Calculations on interstitial H (charge -1; 0.1 Å into the Si from the interface; nearest its centre are H at 0.0 Å, Si at 1.5 Å and O at 2.3 Å) in a stack of SiO2 film on the Si(110) substrate with PBEsol on HSE06 geometries (remark: atoms' shifts narrowly missed their lab check; one small model of the interface) yield an initial-state Si 2p binding-energy shift caused by the defect (one atom 1.5 Å from the defect's centre) of -0.86 eV, an initial-state O 1s binding-energy shift caused by the defect (one atom 2.3 Å from the defect's centre) of -1.09 eV, an initial-state Si 2p binding-energy shift caused by the defect (one atom 2.6 Å from the defect's centre) of -0.83 eV, an initial-state O 1s binding-energy shift caused by the defect (one atom 2.6 Å from the defect's centre) of -0.31 eV, an initial-state Si 2p binding-energy shift caused by the defect (one atom 2.9 Å from the defect's centre) of -0.40 eV and an initial-state Si 2p binding-energy shift caused by the defect (one atom 3.1 Å from the defect's centre, the lower in value of 2 sorts there) of -0.44 eV.